First-principles data

crystal & space group & functional & remark & formation energy [eV/atom] \\
\hline
SnSrTi2O6 & P4/mmm, tetragonal & DFT (r2SCAN) & doubtful: it includes the strain energy of another functional's geometry & -2.94 \\
LiIn & R-3m, rhombohedral & DFT (PBEsol) & - & -0.20 \\
ordered ZrS0.75Se0.75Te0.5 & Pm, monoclinic & SCAN & doubtful: it includes the strain energy of another functional's geometry & -1.32 \\
ordered Ta0.5Nb0.5O2 & Cmmm, orthorhombic & DFT (PBE) & - & -2.61 \\